Simulation summary

When Ni3Si in Fm-3m is calculated with WC, the density of states N(E) averaged over approximately E_F ± 0.2 eV is 0.665 states/eV per atom and the average electron speed at the Fermi level is 4.530 10⁵ m/s.
We ran DFT (r2SCAN) on Ti5Fe in Cmmm (remark: doubtful: two programs disagree under PBEsol) and found that its density of states N(E) averaged over approximately E_F ± 0.2 eV is 1.026 states/eV per atom.
When ordered AuTe0.5S0.5 in Cmc21 is calculated with DFT (PBEsol), the density of states N(E) averaged over approximately E_F ± 0.2 eV is 0.264 states/eV per atom.
When Ti3NbCN2 in Imm2 is calculated with MS-B86bl, the density of states N(E) averaged over approximately E_F ± 0.2 eV is 0.551 states/eV per atom.
When AmOCl in P4/nmm is calculated with PBEsol+SOC (remark: doubtful), the density of states N(E) averaged over approximately E_F ± 0.2 eV is 1.560 states/eV per atom.
We ran DFT (r2SCAN) on Ta5Ag3 in C2/m (+1.6% biaxial strain in the (010) plane, other dimensions held) and found that its density of states N(E) averaged over approximately E_F ± 0.2 eV is 0.827 states/eV per atom, its E_strained − E_unstrained is 10.51 meV/atom and its ⟨σ_∥⟩ (tension positive) is 5.658 GPa.
When Ti5WPt4 in P4/mmm is calculated with vdW-DF3-opt2, the density of states N(E) averaged over approximately E_F ± 0.2 eV is 1.077 states/eV per atom.
When V3Ta5 in P4/mmm is calculated with PBEsol+SOC, the density of states N(E) averaged over approximately E_F ± 0.2 eV is 1.621 states/eV per atom.
When Fe3Zn in Fm-3m is calculated with WC, the density of states N(E) averaged over approximately E_F ± 0.2 eV is 1.054 states/eV per atom, the average electron speed at the Fermi level is 1.981 10⁵ m/s, the spin polarisation near the Fermi level is -57.17 % and the maximum local spin moment is 2.312 Bohr magnetons.
When RhSn2 in I4/mcm ((001) in-plane biaxial strain of +2%, no out-of-plane cell relaxation) is calculated with MGGAC, the density of states N(E) averaged over approximately E_F ± 0.2 eV is 0.374 states/eV per atom.
We ran WC on MgHf2N in R3m and found that its density of states N(E) averaged over approximately E_F ± 0.2 eV is 0.610 states/eV per atom and its average electron speed at the Fermi level is 3.487 10⁵ m/s.
We ran DFT (PBEsol) on Rh2CoAs in I4/mmm (with the lattice vectors of Rh2CoSb) and found that its density of states N(E) averaged over approximately E_F ± 0.2 eV is 0.778 states/eV per atom, its average electron speed at the Fermi level is 2.934 10⁵ m/s, its spin polarisation near the Fermi level is -19.14 %, its maximum local spin moment is 1.755 Bohr magnetons, its K_MCA (> 0 for an easy axis) is 1.208 MJ/m³ and its local orbital moment on the most magnetic species is 0.134 Bohr magnetons.
When Sc2TiCu in P4/mmm (uniaxial [001] strain of -1.5%) is calculated with DFT (r2SCAN), the density of states N(E) averaged over approximately E_F ± 0.2 eV is 1.161 states/eV per atom, the average electron speed at the Fermi level is 2.389 10⁵ m/s, the E_strained − E_unstrained is 0.778 meV/atom and the longitudinal stress in uniaxial tension (+) or compression (−) is -0.835 GPa.
We ran TM on CuAuNiSn2 in P3m1 and found that its density of states N(E) averaged over approximately E_F ± 0.2 eV is 0.297 states/eV per atom.
When CoPd5Si3 in I-4m2 is calculated with rev-vdW-DF2, the density of states N(E) averaged over approximately E_F ± 0.2 eV is 0.354 states/eV per atom.
When CeZnIn in P63/mmc ((11-20) in-plane biaxial strain of +0.75%) is calculated with DFT (PBEsol) (remark: doubtful), the density of states N(E) averaged over approximately E_F ± 0.2 eV is 2.326 states/eV per atom.